Computed values

According to r²SCAN, AuMg$_2$Zn (P4/mmm) has a states at the Fermi level of 0.29 per eV per atom.
At the r²SCAN+rVV10 level, CuS$_6$Ta$_2$ (C2/m) shows a states at the Fermi level of 0.37 per eV per atom.
At the r²SCAN level, Co$_2$Ga$_3$Hf (P6/mmm) shows a states at the Fermi level of 0.33 per eV per atom.
At the r²SCAN level, Ag$_8$Ba$_3$Zn$_3$ (Immm) shows a states at the Fermi level of 0.38 per eV per atom.